First-principles data

- SiH$_{4}$ on O-precovered W(110) (half monolayer, threefold hollows, 2×1 periodicity), adsorbed without dissociation, 0.88/nm²: r2SCAN+rVV10 (remark: at best metastable, as a reacted form is lower in r2SCAN+rVV10) minimum H-W distance between adsorbate H and surface W 1.99 angstrom, largest adsorption-induced change in Si-H bond length 0.058 angstrom